- O3PbPd2 [Cmmm]: MACE-MPA-0 (machine-learned potential) mean atomic volume 15.2 A^3/atom